Simulation summary

Calculations on neutral V_{Y} in Fe2YGe2 (space group I4/mmm) (Y-rich) with r2SCAN yield a unrelaxed formation energy of 4.39 eV and a change of net moment of -0.7 μB.

With r²SCAN+rVV10 with HSE06 band edges, we obtain for N_{Se} in ordered Mg0.5Cd0.5Te0.75Se0.25 (space group C2) (remark: further charges may be stable) a transition level above valence band (0/-1) of 0.33 eV and a transition level below conduction band (0/-1) of 1.99 eV.

Calculations on P on As's site in Ti2Rh2SbAs (space group Pm) (site 1a at 0.25 0 0.24, in the growth that favours it most) with r²SCAN with HSE06 band edges yield a formation energy with Fermi level in mid gap of 0.58 eV.

With r²SCAN with HSE06 band edges, we obtain for N on O's site in CeSiO4 (space group I41/amd) a unpaired electrons (charge +1) of 2, a unpaired electrons (charge 0) of 1 and a unpaired electrons (charge -1) of 0.00.